amorphous SiO2 with a surface OH density of 4.1 nm⁻², C atom (in C7H11NZr; bonded to 3 H and N; one of 2 alike) of the adsorbed product of the step O-H* + O-Zr(C5H5)(NMe2)2* → (O)2Zr(C5H5)(NMe2)* + HNMe2 (earlier: ZrCp(NMe2)3 binds at O-H and loses NMe2 as HNMe2), areal coverage of 0.69 per square nanometer
functional: r2SCAN+rVV10
remark: one small patch, and a learned potential made the glass; the surface is metastable, as it has a lower form; the product may have lower forms
min. C-H bond distance: 1.09 Å
longest C–H bond length: 1.10 Å
carbon–nitrogen bond length: 1.46 Å
vertical distance above the highest heavy atom of the adsorbate-free surface: 2.2 Å

bare (110)-oriented molybdenum surface, C atom (bonded to 3 H and C) of intact adsorbed acetylacetone (enol), areal coverage of 0.89 per square nanometer
functional: r2SCAN+rVV10
min. C-H bond distance: 1.09 Å
longest C–H bond length: 1.13 Å
bonded C–C distance: 1.50 Å
vertical distance above the highest heavy atom of the adsorbate-free surface: 2.7 Å

hydroxylated α-Al2O3(0001) termination with 15.3 μ-OH/nm², C atom (bonded to 3 H and C; one of 3 alike) of intact adsorbed InEt3, areal coverage of 0.73 per square nanometer
functional: r2SCAN+rVV10
min. C-H bond distance: 1.09 Å
longest C–H bond length: 1.10 Å
bonded C–C distance: 1.53 Å
vertical distance above the highest heavy atom of the adsorbate-free surface: 3.1 Å

Ru(0001), with a quarter layer of O in hcp hollows (2×2), C atom (bonded to 3 H and N; C-N 1.42 Å; one of 2 alike) of intact adsorbed HfCp(NMe2)3, coverage 0.99 per nm²
functional: r2SCAN+rVV10
min. C-H bond distance: 1.09 Å
longest C–H bond length: 1.16 Å
vertical distance above the highest heavy atom of the adsorbate-free surface: 1.6 Å

hydroxylated monoclinic HfO2(-111) surface (2.3 terminal OH/nm², 2.3 bridging OH/nm²), C atom (in C7H12HfNO; bonded to 3 H and N; one of 2 alike) of the adsorbed product of the step O-Hf(C5H5)(NMe2)2* + H2O → O-Hf(C5H5)(NMe2)(OH)* + HNMe2 (earlier: HfCp(NMe2)3 binds at O-H and loses NMe2 as HNMe2), areal coverage of 0.76 per square nanometer
functional: r2SCAN+rVV10
remark: the product may have lower forms
min. C-H bond distance: 1.09 Å
longest C–H bond length: 1.10 Å
carbon–nitrogen bond length: 1.48 Å
vertical distance above the highest heavy atom of the adsorbate-free surface: 1.1 Å